DFT results

[DFT-r2SCAN] LuCoH3 (space group Cmcm, no. 63): DOS within ~0.2 eV of EF = 0.182 states/eV per atom
[r²SCAN+D3(BJ)-ATM] SrIn2P2 (space group R-3m, no. 166), (11-20) slab, 6.1 Å film: CBM depth below vacuum = 3.6 eV
[MACE-MPA-0 (machine-learned potential)] Ba2Pd3Ga4Sn (space group C222, no. 21), neutral vacancy on the Ga sublattice (VGa) (site 1 of 3), 30-atom cell, from the pure elements: formation energy = 1.3 eV
[DFT (LDA)] CdZn2O3 (space group Pm, no. 6), neutral vacancy on the O sublattice (VO) (site 1 of 6), 24-atom cell, from the pure elements (remark: doubtful: it includes the strain energy of another functional's geometry): formation energy = 3.3 eV
[DFT-PBEsol] A15 Nb3Pt (space group Pm-3n), Mg substituting for Pt, 1 in 8: DOS within ~0.4 eV of EF = 1.021 states/eV per atom
[vdW-DF-cx] NbNiSi (space group Pnma, no. 62), (001) slab, 3.5 Å film: DOS within ~0.2 eV of EF = 0.787 states/eV per atom
[r²SCAN+SOC] Au4Ag (space group C2/m, no. 12), (110) slab, 3.4 Å film (remark: doubtful: it includes the strain energy of another functional's geometry): γ_surf = 1.2 J/m^2
[DFT-r2SCAN] LiLa2SbO6 (space group P21/c), (010) surface, 8.6 Å film: CBM depth below vacuum = 3.0 eV
[DFT-HSE06] GdCuO3 (space group Pnma, no. 62), (100) slab, 6.2 Å film: largest on-site spin moment = 6.929 μB
[PET-OMAD-S (machine-learned potential)] Ti2Mo3Si4 (space group P21/c, no. 14), (010) slab, 13.2 Å film: γ_surf = 2.4 J/m^2
[DFT (LDA)] α-B, (10-11) slab, 4.0 Å film: CBM depth below vacuum = 5.2 eV
[DFT-HSE06] wolframite-type ScNbO4 (space group P2/c, no. 13), substitutional Mo impurity at the Nb site (MoNb), 1 in 4 (remark: doubtful: it includes the strain energy of another functional's geometry): ΔE_sub = 3.5 eV
[DFT-PBEsol] CsRb3Ba4As2Sb2 (space group I4mm): formation energy per atom = -0.7 eV/atom
[DFT-PBEsol] SrPt3Ga2 (space group P6/mmm, no. 191), neutral vacancy on the Sr sublattice (VSr), 36-atom cell, from the pure elements: formation energy = 3.4 eV
[DFT (LDA)] In5AlN6 (space group P3m1, no. 156), neutral antisite Al on the In sublattice (AlIn) (site 2 of 5), 36-atom cell: computed energy gap between occupied and unoccupied states = 0.000 eV
[TM] Ba2IrPtGe (space group P4/nmm, no. 129), neutral vacancy on the Pt sublattice (VPt), 30-atom cell: DOS within ~0.4 eV of EF = 0.487 states/eV per atom
[DFT-PBEsol] MoIr2 (space group Pnma), (100) surface, 7.1 Å film: γ_surf = 3.3 J/m^2
[DFT-HSE06] YScPd (space group Pnma, no. 62), (001) slab, 16.6 Å film (remark: doubtful: it includes the strain energy of another functional's geometry): γ_surf = 1.2 J/m^2
[DFT-PBEsol] Hf6Zr2N (space group Fm-3m, no. 225), substitutional Pb impurity at the Hf site (PbHf), 1 in 24: DOS within ~0.4 eV of EF = 1.039 states/eV per atom
[WC] Ti2TaSn (space group P4/mmm, no. 123), (110) slab, 4.8 Å film (remark: doubtful: it includes the strain energy of another functional's geometry): γ_surf = 1.8 J/m^2
[DFT-HSE06] MnFeAl2 (space group I-4m2, no. 119), (100) slab, 7.2 Å film: E_vac − EF = 4.3 eV
[LAK] Co4CN (space group Fdd2, no. 43): DOS within ~0.4 eV of EF = 0.896 states/eV per atom
[PET-MAD-S 1.6 (machine-learned potential)] YAgAl (space group P-62m, no. 189): bulk modulus B0 = 75 GPa
[WC] Pd3Ag2Hg2 (space group C2/c, no. 15) (remark: doubtful: it includes the strain energy of another functional's geometry): formation energy per atom = -0.3 eV/atom
[DFT-r2SCAN] Ti2Ta5 (space group I4/mmm), neutral Ti vacancy, 35-atom cell, Ta-rich (remark: doubtful: the cell's symmetry or starting geometry may have kept it from a lower structure): formation energy = 1.3 eV
[DFT-HSE06] CuCoAs (space group P4/nmm, no. 129), substitutional Bi impurity at the As site (BiAs), 1 in 8: DOS within ~0.4 eV of EF = 0.231 states/eV per atom, spin polarization near the Fermi level = 25.40 %, total magnetization of the cell = 13.16 μB, largest on-site spin moment = 1.851 μB
[EV93] FeTeSe (space group P2/m, no. 10): computed energy gap between occupied and unoccupied states = 0.000 eV
[DFT-r2SCAN] ThCr2Si2-type BaRu2As2, (101) slab, 11.8 Å film: DOS within ~0.2 eV of EF = 0.567 states/eV per atom
[r²SCAN+SOC] Ba4Ru4AsP3 (space group I4mm, no. 107): DOS within ~0.4 eV of EF = 0.578 states/eV per atom, alloy formation enthalpy from the P4/nmm parent compounds BaRuP and BaRuAs = 1.571 meV atom⁻¹
[DFT-HSE06] Cu2Al (space group I41/amd, no. 141), (001) slab, 16.7 Å film: computed Eg = 0.0 eV
[SOGGA11] HfMn5O6 (space group P-6, no. 174) (remark: not the ground state): total magnetic moment per atom = 1.9 Bohr magnetons per atom
[DFT-HSE06] Ta5Mn4Fe (space group P4/mmm), (110) surface, 4.3 Å film (remark: doubtful: it includes the strain energy of another functional's geometry): γ_surf = 2.5 J/m^2